DFT results

| Compound | Space group | System | Method | Remark | E_f [eV] |
|---|---|---|---|---|---|
| Pt₄S₅Te₃ | Pm | neutral Vac_{Pt} defect (site 1 of 4), relative to the pure elements, supercell of 24 atoms | r2SCAN | doubtful: it includes the strain energy of another functional's geometry | 3.0 |
| MgNi4Zn | F-43m | neutral B interstitial, 24-atom cell, from the pure elements | r2SCAN+rVV10 | - | 0.8 |
| CaCu4Si3 | P4/mmm | neutral Si vacancy (5-fold site), 32-atom cell, from the pure elements | LDA | doubtful: it includes the strain energy of another functional's geometry | 2.0 |
| TiPt5P | P4/mmm | neutral Ti vacancy, 28-atom cell, from the pure elements | MACE-MPA-0 (machine-learned potential) | - | 3.3 |
| In4AlAs4Sb | I-4m2 | neutral In-on-As antisite (next to 4 In), 30-atom cell, from the pure elements | SG4 | doubtful: it includes the strain energy of another functional's geometry | 2.0 |
| Tl₂CO₃ | C2/m | neutral Oᵢ defect, relative to the pure elements, supercell of 36 atoms | optB86b-vdW | doubtful: it includes the strain energy of another functional's geometry | 0.1 |
| TaMnPt2 | P4/mmm | neutral Mn-on-Ta antisite, 32-atom cell, from the pure elements | r2SCAN+rVV10 | - | -0.3 |
| NaIn2GaF6 | Fm-3m | neutral Li interstitial, 40-atom cell, from the pure elements | PBEsol | - | 0.2 |
| Cd5HgS4Te2 | P1 | neutral S vacancy (site 4 of 4), 24-atom cell, from the pure elements | r2SCAN+SOC | doubtful: it includes the strain energy of another functional's geometry | 1.6 |
| Ti₄NbCN₄ | R3m | neutral Vac_{N} defect (site 4 of 4), relative to the pure elements, supercell of 40 atoms | PBEsol | - | 2.3 |
| Ag6Zn6Sn | C2/m | neutral Ag vacancy (site 1 of 3), 26-atom cell, from the pure elements | PBEsol | - | 0.8 |
| Hf5AlSn2 | C2/c | neutral Al vacancy, 32-atom cell, from the pure elements | PBEsol | - | 3.7 |
| CaY₂Al₉ | R3̄m | neutral Y_{Al} defect (site 2 of 3), relative to the pure elements, supercell of 48 atoms | vdW-DF2 | - | 0.1 |
| NbMoO₄ | I4̄m2 | neutral Vac_{Nb} defect, relative to the pure elements, supercell of 30 atoms | r2SCAN | - | 3.8 |
| SrAg2GaSn | Imm2 | neutral Sr vacancy, 25-atom cell, from the pure elements | PBEsol | - | 3.2 |
| Sr₄GeSeI₂ | P2/m | neutral Vac_{I} defect (site 2 of 2), relative to the pure elements, supercell of 32 atoms | r2SCAN+D3(BJ)-ATM | - | 4.2 |
| SrY₂F₈ | P4/mmm | neutral Yᵢ defect, relative to the pure elements, supercell of 33 atoms | SCAN+rVV10 | doubtful: it includes the strain energy of another functional's geometry | 2.3 |
| Au₆AgIn₃ | P2₁/m | neutral Au_{In} defect (next to 1 Ag and 8 Au), relative to the pure elements, supercell of 40 atoms | HSE06 | doubtful: it includes the strain energy of another functional's geometry | 0.6 |
| In5GaP2Sb4 | Cm | neutral Cu interstitial, 24-atom cell, from the pure elements | vdW-DF3-opt2 | doubtful: it includes the strain energy of another functional's geometry | 1.3 |
| Al₅P₄Sb | Cm | neutral Vac_{Al} defect (site 3 of 5), relative to the pure elements, supercell of 50 atoms | r2SCAN+D3(BJ)-ATM | - | 3.4 |
| ScGe2TaO8 | I-4m2 | neutral Ge vacancy (site 1 of 2), 24-atom cell, from the pure elements | SevenNet-0 (machine-learned potential) | - | 10.2 |
| Se | P2₁2₁2₁ | neutral Vac_{Se} defect (site 1 of 4), relative to the pure elements, supercell of 32 atoms | PBEsol+D3 | doubtful: it includes the strain energy of another functional's geometry | 0.5 |
| NaAgGa₂S₄ | I4̄ | neutral Ag_{Ga} defect (site 1 of 2), relative to the pure elements, supercell of 32 atoms | PBEsol+D3 | doubtful: it includes the strain energy of another functional's geometry | 3.8 |
| BaCuBi | P6̄m2 | neutral Vac_{Bi} defect, relative to the pure elements, supercell of 24 atoms | MACE-MPA-0 (machine-learned potential) | - | 2.7 |